DFT results

According to DFT (r2SCAN), cubic Fe7Pt (Im-3m, No. 229) has a bulk modulus of 194 GPa. At the DFT (r2SCAN) level, Y2Fe2Ni15 (R-3m) shows a mean ε2 of the transitions between bands from 800 to 2500 nm of 50.1, a mean absorption of a small sphere in water from 700 to 1350 nm of 4.4 μm² per μm³ and a mean absorption of a small sphere in water from 400 to 700 nm of 13.6 μm² per μm³. Measurements on Sb2Te3 (trigonal, R-3m) find a refractive index of 9. At the r2SCAN+D4 with independent particles and HSE06's gap, at long wavelengths level, monoclinic Sb2Te3 (C2/m, No. 12) shows a long-wave birefringence by independent particles of 1.183 and a long-wave refractive index by independent particles of 4.88. At the DFT (r2SCAN) level, orthorhombic Ca4CrN4 (Pnma, No. 62) shows a density of 3.00 g/cm³, an energy above competing phases of 48 meV/atom and a cohesive energy of 4.49 eV/atom.